Simulation summary

Compound & Space group & Method & V/N [Å3/atom] \\
\hline
CrW2O9 & P-1 & r²SCAN+rVV10 & 13.1 \\
TlAg47S24 & P2/m & r²SCANh & 20.7 \\
Ni2Cd3Si & Fd-3m & r²SCAN & 15.1 \\
aluminum titanate (Al2TiO5) & P-1 & r²SCAN & 9.3 \\
Nb5Ge3 & I4/mcm & MS2 & 16.4 \\
AgAlSi3O8 & P-1 & HSE06 & 13.3 \\
Ni3Ta7O20 & Cmmm & r²SCAN & 11.3 \\
TiWO2(PO4)2 & P4/n & r²SCAN+U+rVV10 & 11.2 \\
LaTa3W2MoS12 & P21/m & r²SCAN+rVV10 & 21.1 \\
Ta3GaC2 & P6_3/mmc & r²SCAN & 13.1 \\
Ca3GeS4 & Pmmn & HSE06 & 22.7 \\
Mn3V3O8 & C2/m & r²SCAN & 10.9 \\
CsInO2 & I-42d & r²SCAN & 21.0 \\
BeSnP2 & P-4m2 & r²SCAN+rVV10 & 19.9 \\
BeSiP2 & Pna2_1 & r²SCAN & 16.7 \\
Ag2Nb3S6 & Cmc21 & r²SCAN & 19.5 \\
Sn3SiS8 & C2/m & r²SCAN+rVV10 & 22.9 \\
NaSnP & R3m & r²SCAN+rVV10 & 25.5 \\
BaW6O12 & R-3 & r²SCAN & 12.6 \\
Na3Er4CuPd24O32 & Imm2 & HSE06 & 11.7 \\
Sc2ZrGe5Se & Pmmn & r²SCAN & 18.7 \\
KBaNiUO6 & P4/nmm & r²SCAN+U & 13.8 \\
Sc2Hf2TaSi3 & Cmcm & PBEsol & 17.4 \\
KSr3Pb3Cl13 & R3 & r²SCAN & 30.5 \\